Simulation summary

TASK gives orthorhombic LuAlO3 a computed TASK band gap indirectness (E_dir − E_g) of 0.10 eV. TASK gives orthorhombic Al1 B1 Mg1 O5 Zn1 [Pbam] a computed TASK band gap indirectness (E_dir − E_g) of 0.00 eV.